Computed values

formula	symmetry	method	optical absorption coefficient α at 350 nm [per μm]
Sb₂O₂BrCl	P1̄	r2SCAN with independent particles and HSE06's gap	2.21
CsSbO2	C2/c	r2SCAN with independent particles and HSE06's gap	1.76